Simulation summary

| Formula | Symmetry | System | Method | Remark | Result |
|---|---|---|---|---|---|
| Ag2MnGeSe4 | Pmn21 | - | r²SCAN+rVV10 | without LO-TO splitting | highest optical phonon frequency at Γ 279 cm^-1 |
| YAgP2Se6 | P-31c | - | r²SCAN+rVV10 | - | average phonon frequency of the Ag atoms 37 cm^-1; average phonon frequency of the Y atoms 141 cm^-1; average phonon frequency of the P atoms 375 cm^-1; average phonon frequency of the Se atoms 136 cm^-1 |
| Ca10(AsO4)6Se | P-3 | - | DFT-r2SCAN | - | √⟨u²⟩ per Cartesian component for Ca at 0 K 0.051 Å; √⟨u²⟩ per Cartesian component for As at 0 K 0.036 Å; √⟨u²⟩ per Cartesian component for O at 0 K 0.063 Å; √⟨u²⟩ per Cartesian component for Se at 0 K 0.046 Å |
| Na2CaV4O12 | P4/nbm | - | DFT-r2SCAN | - | √⟨u_c²⟩ of Na at 298 K 0.125 Å; root-mean-square displacement of sodium perpendicular to the c axis at 298 K 0.132 Å; √⟨u_c²⟩ of Ca at 298 K 0.095 Å; root-mean-square displacement of calcium perpendicular to the c axis at 298 K 0.089 Å; √⟨u_c²⟩ of V at 298 K 0.088 Å; root-mean-square displacement of vanadium perpendicular to the c axis at 298 K 0.083 Å |
| tungsten sulfide WS2 | P-6m2 | - | r²SCAN and r²SCAN+rVV10 | signs depend on the cell's orientation | ionic Pockels coefficient r22 -0.02 pm/V |
| ordered ZrSe0.5S1.5 | C2/m | - | r²SCAN and r²SCAN+rVV10 | - | highest infrared-active longitudinal optical mode frequency 338 cm^-1 |
| sodium calcium vanadium oxide NaCaVO4 | Cmcm | - | DFT-HSE06 | - | ion-clamped dielectric constant 3.03; refractive index 1.74; linear birefringence 0.020; sub-bandgap reflectance 0.073; electronic part of the polarisability (α_el) 9.34 Å³ per formula unit |
| zinc beryllium telluride ZnBeTe2 | I-42d | at 600 K | r²SCAN+rVV10 | - | lattice component of thermal conductivity (κ_l) 7.4 W/(m·K); isotopically pure lattice thermal conductivity 7.5 W/(m·K); lattice thermal conductivity of a polycrystal with 100 nm grains 3.8 W/(m·K); lattice component of thermal diffusivity 4.6 mm²/s; ρc_v 1.60 MJ/(m³ K); heat-capacity-weighted phonon–phonon linewidth in per cent of frequency 1.6 |